Simulation summary

According to ωB97M-V//r2SCAN+rVV10, the reaction BuNH2 → C4H10N* + H* (by N-H scission, opening one of the surface's Si-O bonds; BuNH2 = butylamine) on methylated a-SiO2 representing SiOCH, with surface densities of 2.8 nm⁻² for Si-CH3 and 1.4 nm⁻² for OH (1.45 nm² periodic slab model) (remark: r2SCAN+rVV10 missed its lab check on barriers; a lower path may exist; one patch of a glass that a learned potential made; the slab may have a lower form) has an activation barrier relative to the adsorbed state of 1.60 eV and an ETS − E(separated reactants) of 0.56 eV.

At the RPBE//r2SCAN+rVV10 level, the etch step (*Si)SiHCl2 + H2O(g) → *SiH + SiHCl2(OH)(g) (H2O breaking the last Si-Si back bond) on Si(111), with one H on each top Si atom (1.15 nm² cell) (remark: r2SCAN+rVV10 missed its lab check on barriers) shows an Ea (from the adsorbed state) of 1.45 eV, a relative TS energy (separated reactants = 0) of 1.50 eV, a reverse barrier from the adsorbed products of 2.32 eV and an overall activation barrier including desorption (largest uphill energy difference from any state to a later one) of 1.50 eV.